Simulation summary

Task: estimate the r²SCAN+U result for Fe₃O₄F [C2].
Answer: net magnetic moment 0.00 μB per atom

Task: estimate the HSE06 result for Cd₂KBS₄ [I4̄2m].
Answer: calculated band gap 2.31 eV

Task: estimate the r2SCAN result for Li3Mg2Ti2B2 [P-6m2].
Answer: shear modulus 29 GPa and Young's modulus 73 GPa

Task: estimate the PBE result for GaYF₆ [P3̄1c].
Answer: formation energy -3.35 eV per atom

Task: estimate the r2SCAN result for Mn₅Ge₂Si [Cmcm].
Answer: formation energy -0.25 eV per atom

Task: estimate the vdW-DF3-opt2 result for PtHg₂I₆ [P1̄].
Answer: volume 34.0 Å³ per atom

Task: estimate the HSE06 result for PbBa₈Ge₃ [Pm].
Answer: calculated band gap 0.31 eV

Task: estimate the r2SCAN result for In₂Rh₁₅Lu₂ [R3̄m].
Answer: formation energy -0.22 eV per atom

Task: estimate the r2SCAN result for Ga₃Eu₂Si [P6/mmm].
Answer: formation energy -0.66 eV per atom

Task: estimate the r2SCAN result for LuYbGdO₄ [Pmc2₁].
Answer: volume 13.8 Å³ per atom

Task: estimate the r2SCAN result for NaLi2Zn3P3 [R3m] (gap: HSE06, wavelength: 589, thickness: 500).
Answer: calculated Kane energy of the transition across the least direct gap 2.61 eV

Q: What does r²SCAN+rVV10, fully quasi-harmonic give for Cs2ReCl6 [Fm-3m]?
A: The mean linear thermal expansion at 300 K in the full quasi-harmonic approximation by r2SCAN is 61.3 10⁻⁶/K.

Q: What does B3LYP give for Cd₂VO₇P [Cm]?
A: The net magnetic moment is 0.00 μB per atom.

Task: estimate the r²SCAN+rVV10 result for Mn2SCl2 [P-3m1].
Answer: volume 20.3 Å³ per atom

Task: estimate the r2SCAN result for SnZrO₄ [P2/c].
Answer: calculated band gap 4.14 eV

Q: What does r²SCAN+rVV10 give for FeCoO₃ [R3̄]?
A: The net magnetic moment is 0.00 μB per atom.

Q: What does HSE06 give for lead fluoride sulfate [C2/c]?
A: The calculated band gap is 5.05 eV.

Q: What does r²SCAN+rVV10 give for CdLi₂Cl₄ [Cmmm]?
A: The density is 3.15 g/cm³, the energy above competing phases is 15 meV/atom and the cohesive energy is 3.21 eV/atom.

Task: estimate the r²SCAN+U result for MnBa₂F₆ [I4/mmm].
Answer: volume 15.8 Å³ per atom

Q: What does PBE give for ScNiAlSi [Cmc21]?
A: The formation energy is -0.71 eV per atom.

Task: estimate the r2SCAN result for iron(II) fluoride [C2/m].
Answer: calculated least direct gap 0.62 eV

Task: estimate the r²SCAN+rVV10 result for TlNi₂As₂ [I4/mmm].
Answer: formation energy -0.16 eV per atom

Task: estimate the HSE06 result for Na2TiO3 [Cmc21].
Answer: formation energy -2.51 eV per atom
When Na2TiO3 (cubic, Fm-3m) is measured, the formation enthalpy is -1552.7 kJ/mol (298 K).

Task: estimate the r²SCAN+rVV10 result for Sc₂HgS₄ [Fd3̄m].
Answer: calculated least direct gap 0.51 eV

Q: What does r2SCAN give for Hf3Pd4 [R-3]?
A: The net magnetic moment is 0.00 μB per atom.

Task: estimate the r2SCAN result for strontium thorate [R3c].
Answer: volume 17.4 Å³ per atom

Task: estimate the PBE result for L10 NiCo [P4/mmm].
Answer: net magnetic moment 1.20 μB per atom
As measured, Co0.5Ni0.5 (alloy, Fm-3m) has a saturation moment per atom of 1.14 μB.

Q: What does r²SCAN+rVV10 give for CrTeCl [P3m1]?
A: The largest atomic moment is 3.09 μB, the magnetisation is 0.47 T and the lead of parallel spins over the best other order is 1 meV per magnetic atom.

Q: What does HSE06 give for Ca₃S₂Br₂ [R3̄m]?
A: The calculated band gap is 4.09 eV.

Task: estimate the PBE result for barium hexafluorostannate [R3̄].
Answer: net magnetic moment 0.00 μB per atom

Task: estimate the r²SCAN+rVV10 result for PtCs [P6₃/mmc].
Answer: formation energy -0.03 eV per atom

Q: What does r2SCAN give for Pt₂Th [P4/nmm] (spin-paired calculation)?
A: The formation energy is -1.26 eV per atom.